{"formula": "MgZnSiO4", "sg": "#74", "xc": "DFT (r2SCAN)", "formation enthalpy [eV/atom]": -2.5}
{"formula": "La2Y6Ag3Au", "sg": "#107", "xc": "DFT (r2SCAN)", "formation enthalpy [eV/atom]": -0.3}